Simulation summary

- Ir(111)/Pca2_1-Hf0.5Zr0.5O2(111)/Ir(111) junction in short circuit, 6 cation planes thick, ordered alloy, fcc Ir strained to fit the film, abrupt single-domain model, polarization counted from cubic fluorite, with 1/2 O removed for each outermost cation at its top interface: LDA on r²SCAN+rVV10 geometries (remark: not checked against measurements; such voltages were far off in lab checks, mostly with the wrong sign) built-in voltage V_bi (top minus bottom electron barrier, D = 0) -0.17 V
- a shorted capacitor of tetragonal (P4mm) PbZr0.5Ti0.5O3 (001) between Ir-ended IrAl(001) electrodes, 16 cation planes thick, ending in (Zr,Ti)O2 below and PbO above, ordered alloy, CsCl-type IrAl strained to fit the film, abrupt single-domain model: TASK on r²SCAN+rVV10 geometries (remark: not checked against measurements; the electrode is strained by up to 5.7%; sensitive to the k-mesh; carriers spilled into the film in r2SCAN+rVV10, so barriers and fields reflect a pinned band edge, not the interface; such voltages were far off in lab checks, mostly with the wrong sign) built-in voltage V_bi (top minus bottom electron barrier, D = 0) 0.85 V